DFT results

We ran r2SCAN on an O atom (bonded to 1 In and 3 Zn; 3.90 Å from the defect) at an O vacancy (charge +2; the missing O was bonded to 1 Ga and 3 Zn; nearest metals Ga at 2.3 Å, Zn at 2.6 Å, Zn at 3.1 Å, Zn at 3.5 Å and Ga at 3.6 Å) in reduced-density amorphous InGaZnO<sub>4</sub> (ρ = 5.53 g cm⁻³) (remark: not checked against measurements; a learned potential made the glass; without the cell's charged background, about 0.2 eV higher per unit of positive charge; with the core hole its sign may differ) and found that its O 1s binding energy shift in the initial-state approximation, relative to the O mean in the pristine film is 0.30 eV and its O 1s binding energy shift without final-state effects, relative to the same atom in the absence of the defect is -0.11 eV.
We ran r2SCAN on an O atom (bonded to 3 Zn; to 4 Zn without the defect; 1.72 Å from the defect) at interstitial H (charge +1; as a hydroxyl; nearest metals Zn at 2.5 Å, Zn at 2.5 Å, Zn at 2.5 Å, Zn at 2.6 Å and Zn at 2.7 Å) in amorphous oxide of In and Zn in the atomic ratio 1:3 (remark: not checked against measurements; a learned potential made the glass; without the cell's charged background, about 0.2 eV higher per unit of positive charge; with the core hole its sign may differ) and found that its O 1s binding energy shift in the initial-state approximation, relative to the O mean in the pristine film is -0.19 eV and its O 1s binding energy shift without final-state effects, relative to the same atom in the absence of the defect is -0.09 eV.
When an O atom (bonded to 3 Ga and 1 Zn; 3.76 Å from the defect) at interstitial H (charge -1; as H on metal; nearest metals In at 1.9 Å, In at 2.0 Å, Ga at 2.8 Å, Ga at 3.0 Å and In at 3.3 Å) in amorphous phase of In-Ga-Zn-O with 2:2:1 cation stoichiometry is calculated with r2SCAN (remark: not checked against measurements; a learned potential made the glass; usually not the lowest form at this charge; without the cell's charged background, about 0.2 eV higher per unit of positive charge; with the core hole its sign may differ), the O 1s binding energy shift in the initial-state approximation, relative to the O mean in the pristine film is 0.81 eV and the O 1s binding energy shift without final-state effects, relative to the same atom in the absence of the defect is 0.10 eV.
We ran r2SCAN on an O atom (bonded to 3 In; 3.09 Å from the defect) at an O vacancy holding two H (charge 0; as two H on metals; the missing O was bonded to 3 In and 1 Zn; nearest metals In at 2.1 Å, In at 2.1 Å, In at 2.1 Å, In at 3.3 Å and In at 3.8 Å) in amorphous phase of In-Ga-Zn-O with 4:1:1 cation stoichiometry (remark: not checked against measurements; a learned potential made the glass; includes a lasting rearrangement of the glass; with the core hole its sign may differ) and found that its O 1s binding energy shift in the initial-state approximation, relative to the O mean in the pristine film is -0.91 eV and its O 1s binding energy shift without final-state effects, relative to the same atom in the absence of the defect is -0.13 eV.
When an O atom (bonded to 2 In and 2 Zn; to 2 In and 1 Zn without the defect; 2.55 Å from the defect) at an O vacancy holding one H (charge +1; as H on metal; the missing O was bonded to 1 In and 3 Zn; nearest metals Zn at 2.0 Å, Zn at 2.1 Å, Zn at 2.4 Å, In at 2.5 Å and In at 3.0 Å) in amorphous In-Ga-Zn oxide (In:Ga:Zn = 3:1:1) is calculated with r2SCAN (remark: not checked against measurements; a learned potential made the glass; without the cell's charged background, about 0.2 eV higher per unit of positive charge; with the core hole its sign may differ), the O 1s binding energy shift in the initial-state approximation, relative to the O mean in the pristine film is 0.27 eV and the O 1s binding energy shift without final-state effects, relative to the same atom in the absence of the defect is 0.69 eV.
We ran r2SCAN on an O atom (bonded to 3 In; 3.36 Å from the defect) at interstitial H (charge +1; as a hydroxyl; nearest metals In at 2.6 Å, Ga at 2.6 Å, In at 2.6 Å, Ga at 2.6 Å and In at 2.9 Å) in amorphous phase of In-Ga-Zn-O with 2:1:1 cation stoichiometry (remark: not checked against measurements; a learned potential made the glass; includes a lasting rearrangement of the glass; without the cell's charged background, about 0.2 eV higher per unit of positive charge; with the core hole its sign may differ) and found that its O 1s binding energy shift in the initial-state approximation, relative to the O mean in the pristine film is -0.27 eV and its O 1s binding energy shift without final-state effects, relative to the same atom in the absence of the defect is 0.10 eV.
We ran r2SCAN on an O atom (bonded to 2 In and 2 Ga; 3.67 Å from the defect) at interstitial H (charge -1; as a hydroxyl; nearest metals Zn at 2.3 Å, Zn at 2.5 Å, Zn at 2.7 Å, In at 2.7 Å and In at 2.8 Å) in amorphous In-Ga-Zn oxide (In:Ga:Zn = 4:2:3) (remark: not checked against measurements; a learned potential made the glass; it may ionize in a larger cell; metals trap two of the electrons, and in HSE06 such forms are almost never as stable as charge +1; without the cell's charged background, about 0.2 eV higher per unit of positive charge; with the core hole its sign may differ) and found that its O 1s binding energy shift in the initial-state approximation, relative to the O mean in the pristine film is 0.03 eV and its O 1s binding energy shift without final-state effects, relative to the same atom in the absence of the defect is 0.18 eV.
When an O atom (bonded to 1 In and 3 Zn; to 1 In and 2 Zn without the defect; 3.51 Å from the defect) at interstitial H (charge -1; as a hydroxyl; nearest metals Zn at 2.5 Å, Zn at 2.5 Å, In at 2.5 Å, Zn at 2.6 Å and Zn at 2.8 Å) in amorphous oxide of In and Zn in the atomic ratio 1:2 is calculated with r2SCAN (remark: not checked against measurements; a learned potential made the glass; metals trap two of the electrons, and in HSE06 such forms are almost never as stable as charge +1; without the cell's charged background, about 0.2 eV higher per unit of positive charge; with the core hole its sign may differ), the O 1s binding energy shift in the initial-state approximation, relative to the O mean in the pristine film is 0.05 eV and the O 1s binding energy shift without final-state effects, relative to the same atom in the absence of the defect is 0.12 eV.
We ran r2SCAN on an O atom (bonded to 1 In and 3 Zn; 3.68 Å from the defect) at an O vacancy (charge +2; the missing O was bonded to 1 Ga and 2 Zn; nearest metals Zn at 2.4 Å, Ga at 2.5 Å, Zn at 2.7 Å, Zn at 3.0 Å and Zn at 3.4 Å) in amorphous phase of In-Ga-Zn-O with 5:1:3 cation stoichiometry (remark: not checked against measurements; a learned potential made the glass; includes a lasting rearrangement of the glass; without the cell's charged background, about 0.2 eV higher per unit of positive charge; with the core hole its sign may differ) and found that its O 1s binding energy shift in the initial-state approximation, relative to the O mean in the pristine film is 0.02 eV and its O 1s binding energy shift without final-state effects, relative to the same atom in the absence of the defect is 0.19 eV.
When an O atom (bonded to 4 In; 3.98 Å from the defect) (the lower in shift of 2 such) at an O vacancy holding two H (charge +2; as one H on metal and a hydroxyl; the missing O was bonded to 1 In and 2 Ga; nearest metals Ga at 1.7 Å, Ga at 2.2 Å, In at 2.4 Å, In at 3.2 Å and Ga at 3.4 Å) in amorphous oxide of In and Ga in the atomic ratio 3:1 is calculated with r2SCAN (remark: not checked against measurements; a learned potential made the glass; includes a lasting rearrangement of the glass; without the cell's charged background, about 0.2 eV higher per unit of positive charge; with the core hole its sign may differ), the O 1s binding energy shift in the initial-state approximation, relative to the O mean in the pristine film is 0.01 eV and the O 1s binding energy shift without final-state effects, relative to the same atom in the absence of the defect is 0.12 eV.
When an O atom (bonded to 1 In and 3 Zn; 2.77 Å from the defect) at interstitial H (charge -1; as a hydroxyl; nearest metals Zn at 2.4 Å, Zn at 2.5 Å, In at 2.7 Å, Zn at 2.9 Å and Zn at 3.3 Å) in amorphous In-Ga-Zn oxide (In:Ga:Zn = 5:1:6) is calculated with r2SCAN (remark: not checked against measurements; a learned potential made the glass; it may ionize in a larger cell; metals trap two of the electrons, and in HSE06 such forms are almost never as stable as charge +1; without the cell's charged background, about 0.2 eV higher per unit of positive charge; with the core hole its sign may differ), the O 1s binding energy shift in the initial-state approximation, relative to the O mean in the pristine film is -0.22 eV and the O 1s binding energy shift without final-state effects, relative to the same atom in the absence of the defect is -0.06 eV.
We ran r2SCAN on an O atom (bonded to 1 Ga and 2 Zn; 3.19 Å from the defect) at an O vacancy (charge +2; the missing O was bonded to 1 Ga and 3 Zn; nearest metals Zn at 2.1 Å, Zn at 2.2 Å, Zn at 2.3 Å, Ga at 2.4 Å and Zn at 3.5 Å) in amorphous oxide of Ga and Zn in the atomic ratio 1:5 (remark: not checked against measurements; a learned potential made the glass; includes a lasting rearrangement of the glass; without the cell's charged background, about 0.2 eV higher per unit of positive charge; with the core hole its sign may differ) and found that its O 1s binding energy shift in the initial-state approximation, relative to the O mean in the pristine film is -0.19 eV and its O 1s binding energy shift without final-state effects, relative to the same atom in the absence of the defect is 0.02 eV.
When an O atom (bonded to 4 In; 3.05 Å from the defect) at interstitial H (charge -1; as a hydroxyl; nearest metals In at 2.4 Å, In at 2.5 Å, In at 2.6 Å, In at 2.9 Å and In at 3.1 Å) in amorphous phase of In-Ga-Zn-O with 10:1:1 cation stoichiometry is calculated with r2SCAN (remark: not checked against measurements; a learned potential made the glass; it may ionize in a larger cell; metals trap two of the electrons, and in HSE06 such forms are almost never as stable as charge +1; without the cell's charged background, about 0.2 eV higher per unit of positive charge; with the core hole its sign may differ), the O 1s binding energy shift in the initial-state approximation, relative to the O mean in the pristine film is 0.40 eV and the O 1s binding energy shift without final-state effects, relative to the same atom in the absence of the defect is 0.01 eV.
We ran r2SCAN on an O atom (bonded to 2 Ga and 2 Zn; 3.96 Å from the defect) at an O vacancy (charge 0; the missing O was bonded to 1 In, 1 Ga and 2 Zn; nearest metals Ga at 1.5 Å, Zn at 1.5 Å, Zn at 2.3 Å, In at 2.7 Å and Ga at 3.4 Å) in amorphous phase of In-Ga-Zn-O with 1:3:2 cation stoichiometry (remark: not checked against measurements; a learned potential made the glass; with the core hole its sign may differ) and found that its O 1s binding energy shift in the initial-state approximation, relative to the O mean in the pristine film is 0.13 eV and its O 1s binding energy shift without final-state effects, relative to the same atom in the absence of the defect is 0.21 eV.
We ran r2SCAN on an O atom (bonded to 3 In and 1 Ga; 3.79 Å from the defect) at an O vacancy (charge +2; the missing O was bonded to 3 In and 1 Zn; nearest metals Zn at 1.9 Å, In at 1.9 Å, In at 2.6 Å, In at 2.9 Å and In at 3.0 Å) in amorphous phase of In-Ga-Zn-O with 3:1:2 cation stoichiometry (remark: not checked against measurements; a learned potential made the glass; without the cell's charged background, about 0.2 eV higher per unit of positive charge; with the core hole its sign may differ) and found that its O 1s binding energy shift in the initial-state approximation, relative to the O mean in the pristine film is -0.27 eV and its O 1s binding energy shift without final-state effects, relative to the same atom in the absence of the defect is 0.01 eV.
When an O atom (bonded to 4 In; 3.29 Å from the defect) at an O vacancy holding two H (charge +2; as one H on metal and a hydroxyl; the missing O was bonded to 4 In; nearest metals In at 2.1 Å, In at 2.2 Å, In at 2.3 Å, In at 2.6 Å and In at 3.6 Å) in amorphous oxide of In and Ga in the atomic ratio 2:1 is calculated with r2SCAN (remark: not checked against measurements; a learned potential made the glass; without the cell's charged background, about 0.2 eV higher per unit of positive charge; with the core hole its sign may differ), the O 1s binding energy shift in the initial-state approximation, relative to the O mean in the pristine film is 0.07 eV and the O 1s binding energy shift without final-state effects, relative to the same atom in the absence of the defect is 0.29 eV.